First-principles data

trigonal Ge<sub>3</sub>S<sub>2</sub>Se (P-3m1) was studied in PBEsol, where its lowest zone-center optical phonon frequency (negative if imaginary) equals -89.02 cm^-1.